With HSE06, we obtain for antifluorite dimagnesium germanide (remark: doubtful: it includes the strain energy of another functional's geometry) an E_form of -0.32 eV atom⁻¹. Measurements on it find a formation enthalpy of -0.3979 eV/atom (298 K).
With AM05, we obtain for NaLa2RuO6 (P21/c) (remark: not the ground state) a theoretical largest energy gap near the Fermi level of 0.341 eV and a theoretical electronic gap between occupied and empty levels of 0.341 eV.
Calculations on Ba3CaCo2Na2N2 (Fmmm) with PBEsol+DMFT yield a theoretical electronic band gap of 0.00 eV.
With optB88-vdW, we obtain for a neutral Bi vacancy defect in Cs5CuBi2 (R-3m) (32-site supercell) a theoretical largest energy gap near the Fermi level of 0.508 eV and a theoretical electronic gap between occupied and empty levels of 0.000 eV.
Calculations on the (010) surface of TaNbW6 (Imm2) (4.5 Å film) with PBEsol yield an electronic DOS in a window of about ±0.2 eV centered on the Fermi energy of 1.149 states/eV per atom.
Calculations on substitutional Hf on the Zr site (8-fold site) in Zr5Ga3 (P63/mcm) (1-in-20 replacement) with HSE06 yield an electronic DOS in a window of about ±0.4 eV centered on the Fermi energy of 0.632 states/eV per atom.
Calculations on substitutional Te on the S site (next to 2 Hf and 1 Zr) in a sheet of HfZrS2Se2 (1-in-12 replacement) with r²SCAN yield a lattice parameter along the a axis of 3.749 angstrom, a length of lattice vector b of 12.96 angstrom, a separation of the outermost nuclei along the surface normal of 3.547 angstrom, an avg. dopant–NN distance (3 neighbors) of 2.908 angstrom and a per-atom area change ΔA/A0 of 0.715 %.
With HSE06, we obtain for a film, in (010) orientation, of Ag2AlF5 (~14 Å thick, indexed on the ordered crystal's axes, outermost F replaced by Br) an E_vac − E_VBM of 7.28 eV.
Calculations on the (0 0 1) facet of Ti5O2 (C2/c) (5.4 Å thick film) with HSE06 yield a work function φ of 3.06 eV.
With r²SCAN, we obtain for LuSc3H4O4Se4 (Cm) an effective mass of electrons of 1.30 m₀.
With HSE06, we obtain for Y substituting for Mo (site 2 of 2) in beta′-MoO3 (P21/c) (1 in 8) a theoretical largest energy gap near the Fermi level of 1.246 eV, a theoretical electronic gap between occupied and empty levels of 0.916 eV and a maximum atom-resolved spin moment of 0.655 μ_B. Measurements on undoped MoO3 (α) find a band gap of 3.0 eV (approximate, reported values vary from 2.7 to 3.2 eV).
Calculations on substitutional N on the O site (site 2 of 2) in trirutile iron(III) tellurate (dopant: N, 4.17%) with r²SCAN yield a lattice parameter along the a axis of 4.630 angstrom, a c of 9.068 angstrom, an avg. dopant–NN distance (3 neighbors) of 1.941 angstrom and a volume change per atom of -0.146 %.